First-principles data

Nb on Hf's site next to Sn on Hf's site in monoclinic HfO2 (P21/c) (charge 0, spin 1/2, about C1 symmetry, nucleus: Hf with 7 O at 2.03 to 2.25 Å, 3.28 Å from the atom with the most spin) was studied in HSE (remark: hardly checked against measurements for such a metal; the isotropic part lacks core polarization), where its ¹⁷⁷Hf principal hyperfine coupling constant (smallest in magnitude) equals 6.31 MHz, its hafnium-177 hyperfine interaction tensor eigenvalue with the middle absolute value equals 6.62 MHz and its largest-magnitude principal value of the ¹⁷⁷Hf hyperfine tensor equals 7.39 MHz.